Simulation summary

Within DFT (r2SCAN), the (02-21) face of CoFe (R-3m) is found to have an E_vac − EF of 4.6 eV.
Within DFT (r2SCAN), BeCdGe2P4 (I-4) is found to have a V/N of 20 A^3/atom.